DFT results

With r2SCAN meta-GGA, we obtain for La_Hf in ordered Hf₀.₅Zr₀.₅O₂ (space group P1̄, no. 2) (atomically ordered alloy) a La dopant offset from the lattice site at q = +1 of 0.29 angstrom.